DFT results

| Compound | Space group | System | Method | Remark | Result |
|---|---|---|---|---|---|
| anatase (titanium(IV) oxide) | - | vanadium substitutional on Ti, M_tot = 1 μ_B at q = 0, M_tot = 2 μ_B at q = -1 | HISS + one-dimensional multiphonon theory with HSE06 coupling | the carrier changes its orbital on the way; the host also self-traps holes; from an extrapolated curve; other routes probably dominate; depends on where the coupling is taken; such values missed their lab check badly, and real capture can be far faster | direct multiphonon capture cross-section at 300 K (hole capture at charge -1) 3.9e-22 cm² |
| β-gallium sesquioxide | - | Ca–vacancy complex (Ca_Ga–v_Ga), 4-fold O-coordinated Ga site (mean distance 1.84 Å) and 6-fold O-coordinated Ga site (mean distance 2.00 Å), total magnetic moment 1 μB for q = -1 and 0 μB for q = -2 | HISS + one-dimensional multiphonon theory with HSE06 coupling | one charge is never the lowest (negative U); the host also self-traps holes; from an extrapolated curve; near or past the s-wave limit, so it only shows fast capture; such values missed their lab check badly, and real capture can be far faster | direct multiphonon capture cross-section at 300 K (hole capture at charge -2) 9.9e-15 cm² |
| cubic diindium trioxide | - | Na substitutional on In (Na_In), In site surrounded by 6 O atoms averaging 2.19 Å away, m_tot(q = +1) = 1 μB, m_tot(q = 0) = 0 μB | HSE06 + one-dimensional multiphonon theory | the same atoms are lower as another defect; the carrier changes its orbital on the way; other routes probably dominate; such values missed their lab check badly, and real capture can be far faster | direct multiphonon capture cross-section at 300 K (electron capture at charge +1) 4.9e-17 cm²; direct multiphonon capture cross-section at 150 K (electron capture at charge +1) 9.9e-18 cm²; direct multiphonon capture cross-section at 450 K (electron capture at charge +1) 1.4e-16 cm²; direct multiphonon capture coefficient at 300 K (electron capture at charge +1) 1.2e-09 cm³/s; activation energy of the capture cross-section near 300 K (electron capture at charge +1) 0.07 eV |
| wurtzite gallium mononitride | P6_3mc, no. 186 | B–Be complex (B_Ga–Be_Ga), M_tot = 1 μ_B at q = 0, M_tot = 0 μ_B at q = -1 | HSE06 + one-dimensional multiphonon theory | the pair isn't bound at some charges; the carrier changes its orbital on the way; other routes probably dominate; such values missed their lab check badly, and real capture can be far faster | direct multiphonon capture cross-section at 300 K (electron capture at charge 0) 8.7e-24 cm²; direct multiphonon capture cross-section at 150 K (electron capture at charge 0) 2.5e-24 cm²; direct multiphonon capture cross-section at 450 K (electron capture at charge 0) 4.1e-23 cm²; direct multiphonon capture coefficient at 300 K (electron capture at charge 0) 2.3e-16 cm³/s; activation energy of the capture cross-section near 300 K (electron capture at charge 0) 0.08 eV |